AuSeO3 (P-1), hole carriers by r2SCAN with spin–orbit coupling (remark: The undoped crystal's own electrons and holes change the coefficient by 10 μV/K or more up to 10¹⁸ per cm³ at 900 K, and the second set's often at heavier doping and lower temperature too. Those values hang on the gap, and on giving electrons and holes the same relaxation time. r2SCAN usually makes a gap too narrow. HSE06 gives these bands a gap of 2.17 eV) => S at carrier concentration 1e+18 cm⁻³ and T = 600 K 768 uV/K, S at carrier concentration 1e+19 cm⁻³ and T = 600 K 569 uV/K, S at carrier concentration 1e+20 cm⁻³ and T = 600 K 371 uV/K, S at carrier concentration 1e+21 cm⁻³ and T = 600 K 175 uV/K
hexagonal lanthanum tribromide (P63/m), hole carriers by HSE06 with spin–orbit coupling => S at carrier concentration 1e+18 cm⁻³ and T = 600 K 700 uV/K, S at carrier concentration 1e+19 cm⁻³ and T = 600 K 502 uV/K, S at carrier concentration 1e+20 cm⁻³ and T = 600 K 307 uV/K, S at carrier concentration 1e+21 cm⁻³ and T = 600 K 129 uV/K
Ag2Mg2TeO6 (C2/m), hole carriers by r2SCAN with spin–orbit coupling => S at carrier concentration 1e+18 cm⁻³ and T = 600 K 690 uV/K, S at carrier concentration 1e+19 cm⁻³ and T = 600 K 492 uV/K, S at carrier concentration 1e+20 cm⁻³ and T = 600 K 296 uV/K, S at carrier concentration 1e+21 cm⁻³ and T = 600 K 118 uV/K
Zn2SnSiAs4 (I-4), electrons as charge carriers by HSE06 with spin–orbit coupling => S at carrier concentration 1e+18 cm⁻³ and T = 600 K -379 uV/K, S at carrier concentration 1e+19 cm⁻³ and T = 600 K -227 uV/K, S at carrier concentration 1e+20 cm⁻³ and T = 600 K -136 uV/K
rubidium hexafluoronickelate(IV) (Fm-3m), electrons as charge carriers by r2SCAN+U with spin–orbit coupling (remark: The electrons are so heavy that they may hop rather than move in bands, which the calculation assumes) => S at carrier concentration 1e+18 cm⁻³ and T = 600 K -807 uV/K, S at carrier concentration 1e+19 cm⁻³ and T = 600 K -608 uV/K, S at carrier concentration 1e+20 cm⁻³ and T = 600 K -410 uV/K, S at carrier concentration 1e+21 cm⁻³ and T = 600 K -212 uV/K
BaCa2O3 (P-3m1), electrons as charge carriers by r2SCAN with spin–orbit coupling => S at carrier concentration 1e+18 cm⁻³ and T = 600 K -634 uV/K, S at carrier concentration 1e+19 cm⁻³ and T = 600 K -436 uV/K, S at carrier concentration 1e+20 cm⁻³ and T = 600 K -244 uV/K, S at carrier concentration 1e+21 cm⁻³ and T = 600 K -87 uV/K
Th3P4-type trihafnium tetranitride, electrons as charge carriers by r2SCAN with spin–orbit coupling => S at carrier concentration 1e+18 cm⁻³ and T = 600 K -528 uV/K, S at carrier concentration 1e+19 cm⁻³ and T = 600 K -331 uV/K, S at carrier concentration 1e+20 cm⁻³ and T = 600 K -150 uV/K, S at carrier concentration 1e+21 cm⁻³ and T = 600 K -44 uV/K
RuAl2 (I4/mmm), holes by HSE06 with spin–orbit coupling => S at carrier concentration 1e+18 cm⁻³ and T = 600 K 347 uV/K, S at carrier concentration 1e+19 cm⁻³ and T = 600 K 319 uV/K, S at carrier concentration 1e+20 cm⁻³ and T = 600 K 154 uV/K, S at carrier concentration 1e+21 cm⁻³ and T = 600 K 74 uV/K